{"compound": "VPt3S2Se6", "system": "nanosheet", "method": "HISS", "valence band maximum below the vacuum level [eV]": 6.30}
{"compound": "Ti-Ta compound Ti5Ta", "space_group": "P-62m, no. 189", "method": "EAM (force field)", "remark": "doubtful: the cell is unstable against strain in DFT", "shear modulus (VRH average) [GPa]": 31.31, "E_Hill [GPa]": 85.75, "elastic stiffness coefficient c11 [GPa]": 144.4, "elastic stiffness coefficient c12 [GPa]": 104.1, "elastic stiffness coefficient c13 [GPa]": 69.46, "elastic stiffness coefficient c33 [GPa]": 211.0}
{"compound": "Ni7Al", "space_group": "I4/mmm", "system": "(100) surface, 8.7 Å film", "method": "r2SCAN+rVV10", "D(E) averaged from about 0.2 eV below to about 0.2 eV above EF [states/eV per atom]": 0.981, "spin polarization near the Fermi level [%]": -65.52, "max. atomic spin moment ms [μB]": 0.811}
{"compound": "indium gallium aluminum antimonide (In2Ga3Al2Sb7)", "space_group": "Imm2, no. 44", "system": "Al_i[0] defect, periodic cell with 28 atoms", "method": "r2SCAN+D3(BJ)-ATM", "remark": "doubtful", "total magnetic moment per cell [μB]": 0.097, "max. atomic spin moment ms [μB]": 0.017}
{"compound": "calcium platinum silicide (CaPtSi)", "space_group": "P2_13, no. 198", "method": "BEEF-vdW", "computed energy gap [eV]": 0.00}
{"compound": "CdZnS2", "space_group": "Pna21", "system": "(100) surface, 10.2 Å film", "method": "HISS", "computed energy gap [eV]": 3.29}
{"compound": "Zr4AsN3", "space_group": "Pm-3m, no. 221", "method": "DFT-PBEsol", "D(E) averaged from about 0.4 eV below to about 0.4 eV above EF [states/eV per atom]": 0.395, "shear modulus (VRH average) [GPa]": 117.8, "E_Hill [GPa]": 296.4, "ω_max(Γ) of the simulation cell [1/cm]": 441.8, "Voigt-Reuss-Hill Poisson ratio ν_VRH": 0.258, "aggregate compressional wave velocity VP [km/s]": 7.104}
{"compound": "La-Ru-Al compound La5Ru3Al2", "space_group": "I2_13, no. 199", "system": "V_La[0] defect (16-fold site), periodic cell with 40 atoms", "method": "vdW-DF2", "computed energy separation between the highest filled and lowest empty states [eV]": 0.000}
{"compound": "Co-Pt-Ni-Cu compound Co2PtNiCu4", "space_group": "P3m1, no. 156", "system": "(11-20)-oriented surface, d_slab = 3.8 Å", "method": "hybrid DFT (HSE06)", "computed energy gap [eV]": 0.00}
{"compound": "CoAl5", "space_group": "P-3m1", "method": "hybrid DFT (HSE06)", "D(E) averaged from about 0.4 eV below to about 0.4 eV above EF [states/eV per atom]": 0.362, "spin polarization near the Fermi level [%]": -10.37, "max. atomic spin moment ms [μB]": 1.420}
{"compound": "Pd-Ni-Zn compound PdNi2Zn3", "system": "(110) surface slab, thickness t ≈ 8 Å", "method": "DFT (LDA)", "work function φ [eV]": 4.60}
{"compound": "Sc2Ag2HfZrS8", "space_group": "C2/m, no. 12", "method": "DFT (LDA)", "remark": "doubtful: it includes the strain energy of another functional's geometry", "enthalpy of mixing ΔH_mix from the Imma end members ScAgZrS4 and ScAgHfS4 [meV/atom]": 0.187}
{"compound": "magnesium aluminum selenide (MgAl2Se4)", "space_group": "I-4, no. 82", "system": "I_Se defect, 1 of 20 replaced", "method": "EV93", "computed largest eigenvalue gap in the neighborhood of the Fermi level [eV]": 3.140, "computed energy separation between the highest filled and lowest empty states [eV]": 0.000}
{"compound": "Ti-Nb-Rh compound Ti2NbRh3", "space_group": "P4/mmm, no. 123", "system": "(110)-oriented surface, d_slab = 8.2 Å", "method": "r2SCAN+SOC", "remark": "doubtful: it includes the strain energy of another functional's geometry", "surface energy σ [J m⁻²]": 2.11}
{"compound": "LuBiO4", "space_group": "C2/c", "method": "hybrid DFT (HSE06)", "ΔHf [eV per atom]": -1.98}
{"compound": "SrScCuSSe2", "space_group": "Cmcm", "system": "(110) surface, 3.7 Å film", "method": "DFT (r2SCAN)", "avg. NN distance rNN [Å]": 2.411, "film thickness t from the outermost nuclear positions [Å]": 2.744, "shortest interatomic distance d_min [Å]": 2.204}